First-principles data

- PbTa2O6 [P4/mmm]: PBEsol (remark: without LO-TO splitting) highest optical phonon frequency at Γ 881 cm^-1
- CsTlCd2Sb2 [P-3m1, #164]: MACE-MPA-0 (machine-learned potential) volume per atom 35.6 Å^3/atom
- YMn2Co2 [I4/mmm, #139], +1% (110) biaxial strain: MACE-MPA-0 (machine-learned potential) strain energy E_s 1.664 meV per atom, average in-plane stress (tensile positive) 1.722 GPa
- RbNaMnH6 [F-43m, #216]: WC highest spin moment of any atom 2.969 Bohr magnetons, magneto-crystalline anisotropy energy per atom (positive values indicate an easy axis) 0.000 meV per atom, uniaxial magnetocrystalline anisotropy constant K_u (positive for easy axis) 0.000 MJ/m³, m_L (most magnetic element) 0.006 Bohr magnetons
- Au5Ge [R32, #155]: PBEsol volume per atom 17.1 Å^3/atom
- PdNi2InSb [P3m1, #156], +2% (0001) biaxial strain: r²SCAN unit-cell parameter a 4.284 Å, lattice parameter c 5.287 Å, density 9.098 g/cc, mean NN distance 2.556 Å, shortest In–X distance (X in the first shell) 2.612 Å, longest In–neighbour distance in the first coordination sphere 2.839 Å
- Pd3Al2Sn3 [R-3m]: SOGGA11 near-Fermi-level density of states (DOS, window half-width ≈ 0.2 eV) 0.363 states/eV per atom
- Ti5VSn2O2 [Amm2]: PBEsol+DMFT largest paramagnetic-state d-shell local moment at long times 0.500 Bohr magnetons, highest instantaneous on-site magnetic moment of the d electrons 1.977 Bohr magnetons, quasiparticle mass renormalization 1.349
- Ti2N2O [Cmc21]: MS0 volume per atom 16.5 Å^3/atom
- Hf4GaSe8 [F-43m, #216]: r²SCAN volume per atom 24.1 Å^3/atom
- Pb3Zn3SeTe5 [Cm, #8]: LDA computed VBM–CBM gap 0.30 eV
- Hf4VC2N3 [I4mm, #107]: OFR2 formation energy from the elements -1.50 eV atom⁻¹